First-principles data

Q: What does PBEsol on HSE06 geometries give for a Vac_Ga-S_N pair in gallium nitride (charge +1, spin 3/2, about C3v symmetry, nucleus: N with 4 Ga at 1.94 to 1.96 Å, 2.98 Å from the atom with the most spin, mean of 6 alike) (remark: the ground state is unsure)?
A: The isotropic part of the nitrogen-14 hyperfine tensor is 1.01 MHz, the dipolar hyperfine coupling T of ¹⁴N (A∥ = A_iso + 2T) is 0.89 MHz, the e²Qq/h (¹⁴N) is -0.09 MHz and the Voronoi spin population of the atom is 0.050 electrons.

Q: What does r2SCAN on HSE06 geometries give for a Mg_B-Be_B pair in c-boron nitride (charge -1, spin 1/2, about Cs symmetry, nucleus: N with 4 B at 1.54 to 1.57 Å, 2.31 Å from the atom with the most spin, mean of 2 alike) (remark: in a test radical the isotropic part was over 25% off the all-electron value)?
A: The isotropic part of the nitrogen-14 hyperfine tensor is 7.47 MHz and the dipolar hyperfine coupling T of ¹⁴N (A∥ = A_iso + 2T) is 3.71 MHz.

Q: What does r2SCAN on HSE06 geometries give for the Au_Al defect in aluminum nitride (charge -1, spin 1/2, about C3v symmetry, nucleus: N with 4 Al at 1.88 to 1.91 Å, 4.78 Å from the atom with the most spin, mean of 3 alike) (remark: in a test radical the isotropic part was over 25% off the all-electron value)?
A: The isotropic part of the nitrogen-14 hyperfine tensor is 2.87 MHz and the dipolar hyperfine coupling T of ¹⁴N (A∥ = A_iso + 2T) is 0.90 MHz.

Q: What does DD-PBE0 on HSE06 geometries give for the Se_N defect in beta-silicon nitride (charge -2, spin 1/2, on the N site with 3 Si at a mean 1.74 Å, about C1 symmetry, nucleus: N with 3 Si at 1.71 to 1.79 Å, 1.79 Å from the atom with the most spin) (remark: this charge is never the stable one)?
A: The isotropic part of the nitrogen-14 hyperfine tensor is 42.0 MHz, the dipolar hyperfine coupling T of ¹⁴N (A∥ = A_iso + 2T) is 2.98 MHz, the e²Qq/h (¹⁴N) is -2.38 MHz and the Voronoi spin population of the atom is 0.073 electrons.

Q: What does HSE give for a N_O-Al_Y pair in cubic yttria (space group Ia-3) (charge 0, spin 1/2, on the Y site with 6 O at a mean 2.28 Å, about C1 symmetry, nucleus: N with 1 Al at 1.95 Å and 3 Y at 2.46 to 2.56 Å, part of the defect and with the most spin)?
A: The isotropic part of the nitrogen-14 hyperfine tensor is 18.9 MHz, the dipolar hyperfine coupling T of ¹⁴N (A∥ = A_iso + 2T) is 36.9 MHz, the e²Qq/h (¹⁴N) is 5.89 MHz, the quadrupolar asymmetry parameter ηQ is 0.27, the Voronoi spin population of the atom is 0.875 electrons and the s-projected spin magnetization within the atom's PAW sphere is 0.018 electrons.

Q: What does PBEsol on HSE06 geometries give for Mg on Ga's site next to N on O's site in beta-Ga2O3 (space group C2/m) (charge +3, spin 1/2, on the O site with 3 Ga at a mean 1.91 Å and the Ga site with 6 O at a mean 2.00 Å, about C1 symmetry, nucleus: N with 2 O at 1.34 Å and 1 Ga at 2.17 Å, part of the defect and with the most spin)?
A: The isotropic part of the nitrogen-14 hyperfine tensor is 27.9 MHz, the dipolar hyperfine coupling T of ¹⁴N (A∥ = A_iso + 2T) is 33.5 MHz, the e²Qq/h (¹⁴N) is 4.40 MHz and the Voronoi spin population of the atom is 0.567 electrons.

Q: What does r2SCAN on HSE06 geometries give for a Cu_i-N_O pair in alpha-aluminum oxide (charge +1, spin 1/2, about C1 symmetry, nucleus: N with 4 Al at 1.88 to 2.00 Å and 1 Cu at 1.90 Å, part of the defect, 1.9 Å from the atom with the most spin) (remark: in a test radical the isotropic part was over 25% off the all-electron value)?
A: The isotropic part of the nitrogen-14 hyperfine tensor is 16.8 MHz and the dipolar hyperfine coupling T of ¹⁴N (A∥ = A_iso + 2T) is 10.7 MHz.

Task: estimate the DD-PBE0 on HSE06 geometries result for Bi on Si's site next to interstitial N in diamond cubic Si (space group Fd-3m) (charge +1, spin 1/2, about Cs symmetry, nucleus: N with 3 Si at 1.73 to 1.76 Å, part of the defect, 1.73 Å from the atom with the most spin) (remark: sensitive to the k-mesh; rough, as it's sensitive to the k-mesh).
Answer: isotropic part of the nitrogen-14 hyperfine tensor 8.05 MHz and dipolar hyperfine coupling T of ¹⁴N (A∥ = A_iso + 2T) 1.19 MHz

Task: estimate the DD-PBE0 on HSE06 geometries result for a N_O-Ca_Hf pair in m-hafnia (charge 0, spin 1/2, on the O site with 3 Hf at a mean 2.08 Å, about C1 symmetry, nucleus: N with 1 O at 1.37 Å, 2 Hf at 2.28 to 2.40 Å and 1 Ca at 2.43 Å, part of the defect and with the most spin).
Answer: isotropic part of the nitrogen-14 hyperfine tensor 26.2 MHz, dipolar hyperfine coupling T of ¹⁴N (A∥ = A_iso + 2T) 36.5 MHz, e²Qq/h (¹⁴N) -6.53 MHz and Voronoi spin population of the atom 0.711 electrons

Q: What does DD-PBE0 on HSE06 geometries give for a Zn_Sn-N_O pair in tetragonal rutile tin dioxide (charge 0, spin 1/2, about C1 symmetry, nucleus: N with 1 O at 1.34 Å and 2 Sn at 2.16 to 2.17 Å, part of the defect and with the most spin)?
A: The isotropic part of the nitrogen-14 hyperfine tensor is 33.2 MHz, the dipolar hyperfine coupling T of ¹⁴N (A∥ = A_iso + 2T) is 35.7 MHz and the Voronoi spin population of the atom is 0.686 electrons.

Q: What does HSE give for a N_O-Cl_O pair in baddeleyite (zirconium dioxide) (charge -1, spin 1/2, on the O site with 4 Zr at a mean 2.21 Å and the O site with 3 Zr at a mean 2.09 Å, about C1 symmetry, nucleus: N with 4 Zr at 2.13 to 2.24 Å, part of the defect, 4.81 Å from the atom with the most spin)?
A: The isotropic part of the nitrogen-14 hyperfine tensor is -0.06 MHz, the dipolar hyperfine coupling T of ¹⁴N (A∥ = A_iso + 2T) is -0.02 MHz, the e²Qq/h (¹⁴N) is -0.74 MHz, the quadrupolar asymmetry parameter ηQ is 0.69 and the Voronoi spin population of the atom is 0.000 electrons.